1. ordered In0.75Ga0.25P in Pm-3m: DFT (r2SCAN) (remark: doubtful: the cell and its end members may not have kept one structure) formation energy referenced to the Fm-3m phases of InP and GaP 34.58 meV atom⁻¹